Simulation summary

According to B3LYP-D4/C-PCM, the first transition state in the aqueous cleavage of the Si-O bond of Si(CH3)2-O in the ring Si(CH3)2O(SiH2O)3 (a cluster model of a low-k organosilicate) by HF (3 further explicit waters, etchant at 1 mol/L, associative path; at this point: Si-F forms and 2 H transfers) has a Si(central)–O(leaving) bond length of 1.716 Å, a modulus of the imaginary frequency ω_i of 579 cm-1, a silicon–fluorine separation along the forming bond of 1.978 Å and an attack angle relative to the bond to the leaving group of 83 deg.
At the B3LYP-D4/C-PCM level, the first intermediate in the aqueous cleavage of the Si-O bond of Si(OH)F2-OH by HF with H3PO4 (3 further explicit waters, etchant at 1 mol/L, its parts already together, associative path; at this point: adduct) shows a Si(central)–O(leaving) bond length of 1.679 Å.